r2SCAN50 gives monoclinic Zn2Si2As3P in C2, no. 5 (remark: doubtful: it includes the strain energy of another functional's geometry) an energy of mixing from ZnSiP2 and ZnSiAs2 in the I-42d structure of 3.519 meV/atom. PET-MAD-S 1.6+D3(BJ) (machine-learned potential) gives orthorhombic ZnSiAsP in I212121, no. 24 an energy of mixing from ZnSiP2 and ZnSiAs2 in the I-42d structure of 7.806 meV/atom.